Calculated properties

r2SCAN molecular dynamics run on initially clean buckled-dimer Si(100)-p(2×2) with 10.2 Cl atoms added per nm², one impact of a neutral 25 eV Xe atom, normal-incidence trajectory, lateral offset 1.55 Å from Cl (0.7 Å below top) and 1.81 Å from Cl (1.9 Å below top), T = 0 K (remark: not checked against measurements; one trajectory, not a mean) finished: final kinetic energy of the scattered Xe atom = 3.78 eV, final-to-initial energy ratio of scattered Xe = 15.1 %, polar emission angle of reflected xenon, measured from the target normal = 27 °, deflection angle of the reflected Xe from its incoming direction = 153 °